Calculated properties

1. monoclinic HfO2, titanium–silicon complex (Ti_{Hf}–Si_{Hf}), charge +1, spin 1/2, about C1 symmetry, nucleus: Hf with 7 O at 2.01 to 2.35 Å, 2.35 Å from the atom with the most spin: HSE (remark: a lower, rearranged state exists; the isotropic part lacks core polarization) isotropic component of the ¹⁷⁷Hf hyperfine tensor -22.2 MHz, ¹⁷⁷Hf anisotropic hyperfine parameter b (A∥ = a + 2b) -0.97 MHz